First-principles data

Ge–H bond cleavage in GeH3-H by HF in aqueous solution, 1 M etchant, +3 explicit H2O, direct reaction, no adduct formed by LC-ωPBE-D3(BJ)/SMD//B3LYP-D4 (remark: this method missed its lab check; the change with temperature is unreliable; ωB97M-V's barriers for Ge and SiGe are far above those from measured etch rates) => log10(k_Eyring/s⁻¹) per bond at 80 °C with 1 mol/L etchant -9.7
the aqueous cleavage of the Si-H bond of Si(OH)F2-H by HF2⁻, 3 further explicit waters, etchant at 1 mol/L, associative path by LC-ωPBE-D3(BJ)/SMD//B3LYP-D4 (remark: this method missed its lab check; the change with temperature is unreliable) => log10(k_Eyring/s⁻¹) per bond at 80 °C with 1 mol/L etchant 4.3
the aqueous cleavage of the Si-N bond of SiH(NH2)2-NHSiH3 (a cluster model of hydrogen-rich nitride or polysilazane) by HF, 3 further explicit waters, etchant at 1 mol/L, associative path by PBE0-D3(BJ)/SMD//B3LYP-D4 (remark: this method missed its lab check; the change with temperature is unreliable; probably overstates the barrier, as another protonated group would leave first; ωB97M-V's Si-N barriers are far below those from measured etch rates) => log10(k_Eyring/s⁻¹) per bond at 80 °C with 1 mol/L etchant 3.8
aqueous H2SO5 oxidation of the Si-C bond in a SiF3-CH3 cluster representing low-k SiCOH, 3 additional explicit water molecules, 1 M preassociated etchant, stepwise oxidation by PBE0-D3(BJ)/SMD//B3LYP-D4 (remark: this method missed its lab check; the change with temperature is unreliable; B3LYP-D4 and ωB97M-V disagree, so the saddle may be misplaced) => log₁₀(k_TST/s⁻¹) per bond (80 °C, [preassociated etchant] = 1 M) -8.7, log₁₀(k_TST/s⁻¹) per bond (130 °C, [preassociated etchant] = 1 M) -7.3
Ga–N bond-breaking reaction of the GaN model cluster Ga(OH)2(H2O)-NHGa(OH)2(H2O) with HO2⁻ (O–O bond retained) in water, microsolvated by 3 extra waters, 1 mol/L etchant, metal binds the entering ligand first by ωB97M-V/C-PCM//B3LYP-D4 (remark: this method missed its lab check; the change with temperature is unreliable; the metal has fewer neighbors than in many solids, so may react far more easily than its film; the metal may hold too few waters; ωB97M-V's barriers on metals are below measured ones; forms with a further bridge, which can be much lower, were left out) => log10(k_Eyring/s⁻¹) per bond at 80 °C with 1 mol/L etchant 3.2
B–O bond cleavage in B(OH)2-OB(OH)2 (a cluster model of B2O3) by F⁻ in aqueous solution, 3 additional explicit water molecules, 1 M etchant, associative mechanism by ωB97M-V/C-PCM//B3LYP-D4 (remark: this method missed its lab check; the change with temperature is unreliable) => log10(k_Eyring/s⁻¹) per bond at 80 °C with 1 mol/L etchant 1.8
neutral hydrolysis of the SiHF-Si backbond in water on an edge of the H-capped Si10 cage model of Si(100), microsolvated by 3 additional waters, in pure water, associative channel by ωB97M-V/C-PCM//B3LYP-D4 (remark: this method missed its lab check; the change with temperature is unreliable) => log10 of the reaction rate per bond in 1/s from the Eyring equation for pure water at 80 °C -1.4, log10 of the reaction rate per bond in 1/s from the Eyring equation for pure water at 160 °C -0.3
Si–N bond cleavage by aqueous OH⁻ in the silicon nitride cluster model Si(NH2)2(OH)-NHSiH3, 1 further explicit water, etchant at 1 mol/L, associative path by LC-ωPBE-D3(BJ)/SMD//B3LYP-D4 (remark: this method missed its lab check; the change with temperature is unreliable; with so few waters the separated reactants lie too high, so the etchant seems too reactive; ωB97M-V's Si-N barriers are far below those from measured etch rates) => log10(k_Eyring/s⁻¹) per bond at 80 °C with 1 mol/L etchant 4.5